Q: What does PET-OMat-S (machine-learned potential) give for monoclinic PbRhCo2Y2 (C2/m, no. 12)?
A: The formation energy from the elements is -0.25 eV atom⁻¹.